Computed values

Sc6CP2(10-3) surface in P21/c
functional: r²SCAN
work function Φ: 3.34 eV

lead titanium oxide (PbTi2O6) in C2/m
functional: HSE
volume: 11.9 Å³/atom

GeTe(061) surface in Cmcm
functional: r2SCAN+D4
E_surf: 0.23 J m-2

potassium gadolinium copper oxide (KGdCuO3) in C2/m
functional: HSE
phonon mean-free-path at a normalised accumulated thermal conductivity of 0.5 at 300 K (Peierls–Boltzmann equation, HSE06): 28.7 nm
fraction of the scattering of heat-carrying phonons arising from four-phonon (4ph) processes in an HSE06 Boltzmann transport calculation at 300 K: 6.2 %

columbite-type ZnV2O6
functional: perturbation theory (r2SCAN)
ε_∞ (AMSET input): 6.6

yttrium zirconium nitride (Y3Zr2N4) in P-3m1
functional: r²SCAN
mass density: 6.13 g/cc
energy relative to competing phases: 45 meV atom⁻¹
cohesion energy: 6.49 eV per atom
total density of states (TDOS) at E_F: 0.22 per eV per atom

La10Bi8O27 in P1
functional: r²SCAN
E_form: -2.66 eV per atom

NiRu3Ga4 in Im-3m
functional: r2SCAN with spin-orbit coupling
r2SCAN+SOC band gap: 0.00 eV

wurtzite-derived Mg2PN3(110) surface
functional: r²SCAN
E_surf: 1.87 J m-2

Sr2AsCl in R-3m, temperature: 300, mass of: As, mass: 31.0
functional: Boltzmann equation in r2SCAN+rVV10, with As's mass set to 31
relative coherence contribution to the lattice thermal conductivity at 300 K (BTE, r2SCAN, one element's mass changed): 4.49 %
r2SCAN BTE 4ph share of heat-carrying phonon scattering at T = 300 K with mass substitution on one element: 24.0 %
mean free path Λ_50 at which the normalized cumulative κ_lat reaches 0.5 (r²SCAN BTE, one element's mass modified, T = 300 K): 8.6 nm
a-axis lattice thermal conductivity κ_lat at 300 K with mass substitution on one element (r2SCAN, phonon BTE): 2.11 W/mK
κ_L along b at 300 K (r2SCAN, phonon BTE, modified mass for one element): 2.11 W/mK
c-axis lattice thermal conductivity at 300 K from the Boltzmann transport equation in r2SCAN with the atomic mass of one element altered: 1.30 W/mK

POBr3(021) surface in Pnma
functional: r2SCAN+rVV10
E_surf: 0.13 J m-2

InGeTe in R-3m
functional: HSE
volume: 33.0 Å³/atom

defect chalcopyrite CdIn2Te4
functional: r²SCAN
ε_∞ (r2SCAN): 8.21

Al8SbAs7 in F-43m
functional: r2SCANh
volume: 23.5 Å³/atom

Ti5CuGa3 in P63/mcm
functional: r²SCAN
mass density: 6.07 g/cc
energy relative to competing phases: 43 meV atom⁻¹
cohesion energy: 4.39 eV per atom
total density of states (TDOS) at E_F: 0.72 per eV per atom

Ga2SiTe in I-42d, temperature: 300, bands: hse06, carriers: electrons, doping: 19
functional: AMSET without the carriers' screening of phonons (r2SCAN's bands fitted to HSE06's, with spin-orbit coupling)
Seebeck coefficient calculated with AMSET at 300 K and an electron concentration of 10¹⁹ cm⁻³: -322 uV/K
maximum n-type power factor at 300 K (AMSET): 37.4 μW/(cm K²)
(S²σ)_max along the best-performing axis (n-type, T = 300 K, AMSET): 41.3 μW/(cm K²)
ratio of the maximum n-type power factor along the best axis to the worst-axis power factor at the same carrier concentration (AMSET, 300 K): 1.5
zT_max (n-type, 300 K, assumed κ_lat): 0.67